Computed values

Within DFT (PBEsol), GaAl3P3As in Amm2, #38 is found to have a density of 3.144 g/cm³, a mean distance to the nearest neighbour of 2.377 Å, a lattice constant a of 3.905 Å, a lattice constant b of 7.808 Å, a lattice constant c of 11.04 Å and a mean distance from Ga to its 4 nearest neighbours of 2.393 Å. Within DFT (PBEsol), the (11-20) surface of Zn2SSe in R3m (3.9 Å film) is found to have an ionization energy of 5.94 eV. Within DFT (PBE), ZnPd4Mn(010) in P2_1/m, #11 (4.1 Å thick film) (remark: not the ground state) is found to have a density of states within about 0.2 eV of the Fermi level of 0.444 states/eV per atom and a largest spin moment on one atom of 4.069 μB. Within revPBE, the (010) face of Ta2O5 (ditantalum pentoxide) in Cmmm, #65 (19.5 Å thick film) is found to have an electron affinity of 4.41 eV. In the lab, Ta2O5 (phase not stated) shows an electron affinity of 3.3 eV.